Computed values

diffusion of subsurface H toward the Al-terminated θ-CuAl₂(001) surface, 1.4 H atoms/nm², from the lowest-energy site at a depth of 2.15–5 Å to the lowest-energy site within 2.15 Å below the surface / rev-vdW-DF2 (remark: not checked against measurements) / overall activation barrier Ea (not ZPE-corrected) 0.28 eV / shift in activation energy due to zero-point vibrations -0.04 eV / rate prefactor ν at 300 °C 9.9e+12 s⁻¹
inward diffusion of F at the Al-terminated NiAl(100) surface, 1.5 F atoms/nm², from its most stable site on the surface to that up to 2.15 Å deep / r2SCAN+rVV10 on rescaled rev-vdW-DF2 geometries (remark: not checked against measurements) / overall activation barrier Ea (not ZPE-corrected) 5.04 eV
C diffusion into the Si-terminated ZrSi₂(021) surface, axes c < a < b, 1.6 C atoms/nm², from its most stable site up to 2.58 Å deep to that 2.58 to 5.16 Å deep / rev-vdW-DF2 (remark: not checked against measurements; a host atom moved far off its site) / overall activation barrier Ea (not ZPE-corrected) 2.23 eV / shift in activation energy due to zero-point vibrations -0.01 eV / rate prefactor ν at 300 °C 5.6e+12 s⁻¹
hydroxylated α-Al2O3(0001), with 15.3 bridging OH per nm², reaction O-H* + VOCl3 → O-VOCl2* + HCl (first ligand exchange), 1.37 nm² cell / RPBE//r2SCAN+rVV10 (remark: r2SCAN+rVV10 missed its lab check on barriers; a higher saddle may lie on the way; the path ends above the lowest product, and the step's own rise may be far lower; the saddle covers only a later part of the step) / overall barrier height, largest energy difference between any state and a later, higher one, counting desorption 0.62 eV
amorphous-phase HfO₂, θ(F) = 6.7 nm⁻², ligand transfer F* + BBr3 → Br* + BFBr2, which hands Br to a top Hf atom (originally bonded to 5 F and 1 O), 1.19 nm^2 surface supercell / ωB97M-V//r2SCAN+rVV10 (remark: r2SCAN+rVV10 missed its lab check on barriers; a more strongly bound state lies off this path; no saddle was found; one patch of a glass that a learned potential made; the surface is metastable, as it has a lower form) / maximum energy climb along the path through desorption, from any state to a later one 0.99 eV
Si(100) 2×1 with both atoms of every dimer bearing one Br, etch step (*Si)2SiBr2 + Br(g) → (*Si)SiBr3 + *Si• (Br• breaking the Si-Si back bond; once the site has reacted with 1 Br2), 1.18 nm^2 surface supercell / r2SCAN+rVV10 (remark: this method missed its lab check on barriers; includes the strain of a crowded layer; its electronic state is in doubt; one ligand starts as a bridge to another atom; semilocal DFT tends to lower or remove radicals' barriers) / maximum energy climb along the reaction path, from any state to a later one 0.61 eV
LaF₃(0001) slab, ligand transfer F* + BF2Cl → Cl* + BF3, which hands Cl to a top La atom (originally bonded to 9 F), 1.33 nm^2 surface supercell / HSE06-D3(BJ)//r2SCAN+rVV10 (remark: r2SCAN+rVV10 missed its lab check on barriers; a higher saddle may lie on the way; a lower path may exist; a more strongly bound state lies off this path) / maximum energy climb along the path through desorption, from any state to a later one 0.45 eV
silanol-terminated SiO₂(101) in the α-cristobalite structure, αOH = 4.9 OH/nm² (single silanols only), reaction O-Cr(acac)2* + H2O → O-Cr(OH)(acac)* + Hacac (co-reactant's ligand exchange; following O-H* + Cr(acac)3 → O-Cr(acac)2* + Hacac; the grafted Cr is bonded to one O and one OH of the surface), periodic surface cell, 1.63 nm² / r2SCAN+rVV10 (remark: this method missed its lab check on barriers; a lower path may exist; the path ends above the lowest product, and the step's own rise may be far lower; the saddle may be that of another motion) / overall barrier height, largest energy difference between any state and a later, higher one, counting desorption 2.98 eV
inward hopping of P at the Si termination of tetragonal WSi₂(112), 1.2 phosphorus atoms nm⁻², surface to subsurface (depth ≤ 2.15 Å), most stable site in each region / RPBE on rescaled rev-vdW-DF2 geometries (remark: not checked against measurements; the saddle leads to a state with a displaced host atom) / overall activation barrier Ea (not ZPE-corrected) 4.69 eV
diamond(100)-2×1 with two H per surface dimer, one on each atom, etch step (*C)2(*CH)CH + OH(g) → (*C)2(*CH)C• + H2O(g) (OH• taking H), 1.01 nm^2 surface supercell / HSE06-D3(BJ)//r2SCAN+rVV10 with a ωB97M-V cluster correction (remark: r2SCAN+rVV10 missed its lab check on barriers; no saddle was found; semilocal DFT tends to lower or remove radicals' barriers; the barrier from the intact adsorbed state is unknown) / maximum energy climb along the path through desorption, from any state to a later one 0.29 eV
inward migration of atomic hydrogen at the (100) surface of rhodium, 15.5 H/nm² (9/cell), weakest-bound adatom, surface → subsurface (≤ 2.15 Å deep), most stable site of each, rest on the surface / RPBE on rescaled rev-vdW-DF2 geometries (remark: not checked against measurements) / overall activation barrier Ea (not ZPE-corrected) 0.79 eV
Ni(111) with 1.2×10¹⁴ I/cm² on its terrace, etch step *Ni + *I → NiI(g) (the Ni is an adatom, and takes I from the terrace), 0.83 nm^2 surface supercell / rev-vdW-DF2//r2SCAN+rVV10 (remark: not checked against measurements; its electronic state is in doubt; the open-shell product is less sure) / maximum energy climb along the path through desorption, from any state to a later one 3.65 eV